Simulation summary

compound  case  functional  remark  Bader charge of the attacked Si [e]  Bader charge of the leaving O [e]  Bader charge of the molecule's S [e]  Bader charge of the transferred H [e]
organosilicate glass (SiCOH) with 25% of the bridging O atoms replaced by CH2 (Si32C16O48H32 supercell)  reaction Si-O + H2S → Si-SH + H-O of one molecule with one Si-O bond, final state, r(Si–O) = 1.62 Å before reaction, one bond chosen for a low product energy, attacked SiO_4, leaving OSi_2, angle to the bond 131°  r²SCAN+rVV10  the glass is a bond-switching model  3.15  -1.48  -0.71  0.66